{"compound": "gaseous ScCl3(SMe2)⁺", "system": "doublet, cation of: trichloro(dimethyl sulfide)scandium", "method": "ωB97X-D3(BJ)", "shortest center-to-ligand Sc-Cl distance [Å]": 2.246, "longest Sc–Cl distance from the central atom to a ligand [Å]": 2.352, "Sc–S distance [Å]": 2.813, "smallest angle subtended at scandium by two bonded chlorine atoms [degrees]": 113, "maximum Cl-Sc-Cl angle [degrees]": 122, "Cl-Sc-S bond angle (min.) [degrees]": 64}
{"compound": "gaseous ScCl3(C2H4)⁻", "system": "doublet, anion of: trichloro(ethylene)scandium", "method": "ωB97X-D3(BJ)", "shortest center-to-ligand Sc-Cl distance [Å]": 2.385, "longest Sc–Cl distance from the central atom to a ligand [Å]": 2.397, "shortest center-to-ligand Sc-C distance [Å]": 2.330, "longest Sc–C distance from the central atom to a ligand [Å]": 2.375, "smallest C2H4-Sc-Cl angle [degrees]": 105, "largest C2H4-Sc-Cl angle [degrees]": 112}